Simulation summary

At the LDA level, Pb₃SSe₂ in P3̄m1 shows a density of states within about 0.2 eV of the Fermi level of 0.368 states/eV per atom, a shear modulus (Hill average) of 14.93 GPa, a Young's modulus (Hill average) of 41.30 GPa, an elastic constant C11 of 78.63 GPa, an elastic constant C12 of 49.08 GPa and an elastic constant C13 of 51.87 GPa.